DFT results

When a Ga atom (bonded to 3 O and 1 H; to 4 O without the defect; 1.85 Å from the defect) at an O vacancy holding one H (charge +1; as H on metal; the missing O was bonded to 2 Ga and 1 Zn; nearest metals Ga at 1.8 Å, Ga at 1.9 Å, Zn at 2.2 Å, Ga at 2.9 Å and Zn at 3.4 Å) in amorphous oxide with a metal composition of In:Ga:Zn = 1:3:2 is calculated with DFT (r2SCAN) (remark: not checked against measurements; a learned potential made the glass; without the cell's charged background, about 0.2 eV higher per unit of positive charge; with the core hole its sign may differ), the Ga 1s XPS binding energy shift (initial-state approximation) referenced to the mean of all Ga sites in the defect-free film is 0.65 eV and the initial-state Ga 1s core-level binding energy shift relative to the same atom in the defect-free structure is 0.60 eV. When a Ga atom (bonded to 5 O; 3.74 Å from the defect) at interstitial H (charge -1; as H on metal; nearest metals Ga at 1.7 Å, In at 1.8 Å, Ga at 2.3 Å, In at 2.8 Å and Ga at 3.6 Å) in amorphous In-Ga oxide (In:Ga = 1:5) is calculated with DFT (r2SCAN) (remark: not checked against measurements; a learned potential made the glass; usually not the lowest form at this charge; without the cell's charged background, about 0.2 eV higher per unit of positive charge; with the core hole its sign may differ), the Ga 1s XPS binding energy shift (initial-state approximation) referenced to the mean of all Ga sites in the defect-free film is 0.13 eV and the initial-state Ga 1s core-level binding energy shift relative to the same atom in the defect-free structure is -0.04 eV. We ran DFT (r2SCAN) on a Ga atom (bonded to 4 O; 3.70 Å from the defect) at an O vacancy holding one H (charge +1; as H on metal; the missing O was bonded to 3 Ga; nearest metals Ga at 1.7 Å, Ga at 1.9 Å, Ga at 2.2 Å, In at 3.2 Å and Ga at 3.7 Å) in amorphous In-Ga oxide (In:Ga = 1:2) (remark: not checked against measurements; a learned potential made the glass; includes a lasting rearrangement of the glass; without the cell's charged background, about 0.2 eV higher per unit of positive charge; with the core hole its sign may differ) and found that its Ga 1s XPS binding energy shift (initial-state approximation) referenced to the mean of all Ga sites in the defect-free film is 0.47 eV and its initial-state Ga 1s core-level binding energy shift relative to the same atom in the defect-free structure is 0.08 eV. We ran DFT (r2SCAN) on a Ga atom (bonded to 6 O; to 5 O without the defect; 2.45 Å from the defect) at interstitial H (charge +1; as a hydroxyl; nearest metals Ga at 2.4 Å, In at 2.6 Å, In at 2.7 Å, Zn at 2.8 Å and In at 3.0 Å) in amorphous oxide with a metal composition of In:Ga:Zn = 3:1:1 (remark: not checked against measurements; a learned potential made the glass; without the cell's charged background, about 0.2 eV higher per unit of positive charge; with the core hole its sign may differ) and found that its Ga 1s XPS binding energy shift (initial-state approximation) referenced to the mean of all Ga sites in the defect-free film is 0.09 eV and its initial-state Ga 1s core-level binding energy shift relative to the same atom in the defect-free structure is 0.06 eV. When a Ga atom (bonded to 4 O; 3.64 Å from the defect) at interstitial H (charge -1; as H on metal; nearest metals Zn at 1.6 Å, Zn at 1.7 Å, Ga at 2.8 Å, Ga at 3.3 Å and Zn at 3.4 Å) in Ga-Zn-O in the amorphous phase (Ga:Zn at. ratio 1:1) is calculated with DFT (r2SCAN) (remark: not checked against measurements; a learned potential made the glass; usually not the lowest form at this charge; includes a lasting rearrangement of the glass; without the cell's charged background, about 0.2 eV higher per unit of positive charge; with the core hole its sign may differ), the Ga 1s XPS binding energy shift (initial-state approximation) referenced to the mean of all Ga sites in the defect-free film is 0.03 eV and the initial-state Ga 1s core-level binding energy shift relative to the same atom in the defect-free structure is 0.06 eV. When a Ga atom (bonded to 4 O; 3.02 Å from the defect) at an O vacancy (charge +2; the missing O was bonded to 3 Ga; nearest metals Ga at 2.1 Å, Ga at 2.2 Å, Ga at 3.0 Å, Ga at 3.1 Å and Ga at 3.3 Å) in amorphous Ga2O3 (a-Ga2O3) is calculated with DFT (r2SCAN) (remark: not checked against measurements; a learned potential made the glass; without the cell's charged background, about 0.2 eV higher per unit of positive charge; with the core hole its sign may differ), the Ga 1s XPS binding energy shift (initial-state approximation) referenced to the mean of all Ga sites in the defect-free film is 0.41 eV and the initial-state Ga 1s core-level binding energy shift relative to the same atom in the defect-free structure is 0.21 eV. We ran DFT (r2SCAN) on a Ga atom (bonded to 4 O; to 5 O without the defect; 2.15 Å from the defect) at an O vacancy with one H 2.3 Å away (charge -1; as H on metal; the missing O was bonded to 3 In and 1 Ga; the metals nearest to the vacant site are In at 1.9 Å, In at 1.9 Å, Ga at 2.1 Å, In at 2.6 Å and Ga at 3.6 Å) in amorphous InGaZnO4 (a-InGaZnO4) (remark: not checked against measurements; a learned potential made the glass; it may ionize in a larger cell; metals trap two of the electrons, and in HSE06 such forms are almost never as stable as charge +1; without the cell's charged background, about 0.2 eV higher per unit of positive charge; with the core hole its sign may differ) and found that its Ga 1s XPS binding energy shift (initial-state approximation) referenced to the mean of all Ga sites in the defect-free film is 0.61 eV and its initial-state Ga 1s core-level binding energy shift relative to the same atom in the defect-free structure is 0.29 eV. When a Ga atom (with a share of the trapped electrons; neighbours O at 1.89, 1.94 and 1.95 Å; nearest metal In at 2.81 Å; 1.81 Å from the defect) at an O vacancy with one H 3.9 Å away (charge -1; as H on metal; the missing O was bonded to 1 In, 2 Ga and 1 Zn; the metals nearest to the vacant site are Ga at 1.8 Å, In at 2.0 Å, In at 2.2 Å, Zn at 2.5 Å and In at 3.2 Å) in amorphous In-Ga-Zn oxide (In:Ga:Zn = 1:2:1) is calculated with DFT (r2SCAN) (remark: not checked against measurements; a learned potential made the glass; the structure isn't a minimum in HSE06; metals trap two of the electrons, and in HSE06 such forms are almost never as stable as charge +1; without the cell's charged background, about 0.2 eV higher per unit of positive charge; with the core hole its sign may differ), the Ga 1s XPS binding energy shift (initial-state approximation) referenced to the mean of all Ga sites in the defect-free film is -0.16 eV and the initial-state Ga 1s core-level binding energy shift relative to the same atom in the defect-free structure is -0.47 eV. When a Ga atom (bonded to 4 O; 3.37 Å from the defect) at an O vacancy holding one H (charge -1; as H on metal; the missing O was bonded to 3 In and 1 Zn; nearest metals Zn at 1.7 Å, In at 1.9 Å, In at 2.0 Å, In at 2.4 Å and Ga at 3.7 Å) in amorphous In-Ga-Zn oxide (In:Ga:Zn = 2:1:1) is calculated with DFT (r2SCAN) (remark: not checked against measurements; a learned potential made the glass; it may ionize in a larger cell; metals trap two of the electrons, and in HSE06 such forms are almost never as stable as charge +1; without the cell's charged background, about 0.2 eV higher per unit of positive charge; with the core hole its sign may differ), the Ga 1s XPS binding energy shift (initial-state approximation) referenced to the mean of all Ga sites in the defect-free film is 0.00 eV and the initial-state Ga 1s core-level binding energy shift relative to the same atom in the defect-free structure is -0.06 eV. We ran DFT (r2SCAN) on a Ga atom (bonded to 4 O; 2.48 Å from the defect) at interstitial H (charge -1; as a hydroxyl; nearest metals Zn at 2.3 Å, Ga at 2.4 Å, Ga at 2.5 Å, Ga at 2.7 Å and Ga at 2.8 Å) in Ga-Zn-O in the amorphous phase (Ga:Zn at. ratio 2:1) (remark: not checked against measurements; a learned potential made the glass; metals trap two of the electrons; includes a lasting rearrangement of the glass; without the cell's charged background, about 0.2 eV higher per unit of positive charge; with the core hole its sign may differ) and found that its Ga 1s XPS binding energy shift (initial-state approximation) referenced to the mean of all Ga sites in the defect-free film is 0.00 eV and its initial-state Ga 1s core-level binding energy shift relative to the same atom in the defect-free structure is -0.13 eV. When a Ga atom (with a share of the trapped electrons; neighbours O at 1.81, 1.91 and 1.95 Å; nearest metal In at 2.57 Å; 3.46 Å from the defect) at interstitial H (charge -1; as a hydroxyl; nearest metals Ga at 2.3 Å, Zn at 2.5 Å, Zn at 2.8 Å, Ga at 2.9 Å and In at 2.9 Å) in amorphous In-Ga-Zn oxide (In:Ga:Zn = 2:3:1) is calculated with DFT (r2SCAN) (remark: not checked against measurements; a learned potential made the glass; it may ionize in a larger cell; metals trap two of the electrons, and in HSE06 such forms are almost never as stable as charge +1; without the cell's charged background, about 0.2 eV higher per unit of positive charge; with the core hole its sign may differ), the Ga 1s XPS binding energy shift (initial-state approximation) referenced to the mean of all Ga sites in the defect-free film is -0.42 eV and the initial-state Ga 1s core-level binding energy shift relative to the same atom in the defect-free structure is -0.42 eV. We ran DFT (r2SCAN) on a Ga atom (bonded to 5 O; to 4 O without the defect; 3.37 Å from the defect) at interstitial H (charge -1; as a hydroxyl; nearest metals Ga at 2.5 Å, Ga at 2.5 Å, Ga at 2.5 Å, Zn at 2.6 Å and Ga at 3.2 Å) in Ga-Zn-O in the amorphous phase (Ga:Zn at. ratio 5:1) (remark: not checked against measurements; a learned potential made the glass; metals trap two of the electrons; without the cell's charged background, about 0.2 eV higher per unit of positive charge; with the core hole its sign may differ) and found that its Ga 1s XPS binding energy shift (initial-state approximation) referenced to the mean of all Ga sites in the defect-free film is 0.12 eV and its initial-state Ga 1s core-level binding energy shift relative to the same atom in the defect-free structure is -0.13 eV.